Calculated properties

Formula & Space group & Case & Theory & Electron-phonon coupling λ \\
\hline
In$_{11}$S$_{16}$ & P$\bar{4}$m2, #115 & - & linear response in r2SCAN & 0.51 \\
Si$_{3}$B$_{11}$ & Cm, #8 & spin-orbit: if heavy & linear response in r2SCAN & 0.53 \\
Pd$_{4}$BH$_{2}$ & Cmmm, #65 & - & linear response in PBEsol & 0.39 \\
C49 TiSi2 & Cmcm & spin-orbit: if heavy & linear response in r2SCAN & 0.20 \\
Mo$_{3}$GeB$_{4}$ & P$\bar{6}$m2, #187 & spin-orbit: if heavy & linear response in r2SCAN & 0.73 \\
Zr4NbN5 & I4/m & - & linear response in r2SCAN & 1.31 \\
Ti4NbC3N2 & R3m & spin-orbit: if heavy & linear response in r2SCAN & 0.63 \\
Ti6SiN4 & Cmcm & - & linear response in r2SCAN & 0.56 \\
Mg$_{6}$B$_{2}$N & P$\bar{6}$m2, #187 & spin-orbit: if heavy & linear response in r2SCAN & 0.23 \\
NaC$_{6}$ & Pmmm, #47 & spin-orbit: if heavy & linear response in r2SCAN & 1.00 \\
ZrNbCN & P4/nmm, #129 & spin-orbit: if heavy & linear response in r2SCAN & 1.16 \\
Ca2Rh3In & P63/mmc & spin-orbit: if heavy & linear response in r2SCAN & 0.39 \\